[PBEsol] Cl-segregated Rh(111)/Ti(0001) coincidence interface, Γ = 1/1.00 atoms/nm², 16:13 interface supercell, twisted by 13.9°, Ti lattice strained 1.6% and 1.6% (remark: the same calculation in r2SCAN missed its lab check; an idealized interface, with no sites tried inside the Ti; a lower, rearranged form isn't counted; the conductor would break within itself first): solute-induced change in the work of separation per solute atom in the Rice-Wang model, solute on the Rh side after fracture (negative = embrittling) = -3.97 eV